Calculated properties

formula; case; functional; remark; segregation energy from a substitutional site in bulk NiAl (negative if bound) [eV]
Zr substituting for Ni at the Σ9 (221)[1-10] symmetric tilt grain boundary in CsCl-type NiAl; substituting for Ni 1.3 Å from the boundary plane, one solute atom per 0.74 nm²; DFT (r2SCAN); "not checked against measurements; a lower, rearranged form isn't counted"; -0.58